PBEsol+D3(BJ) run on Cu5 Hg1 in P4/mmm, no. 123 (remark: doubtful: it includes the strain energy of another functional's geometry) finished: energy per atom referenced to the P-62m structure = 2.19 meV/atom
SCAN run on MgYPd in Pnma (remark: doubtful: it includes the strain energy of another functional's geometry) finished: energy per atom referenced to the P-62m structure = 1.92 meV/atom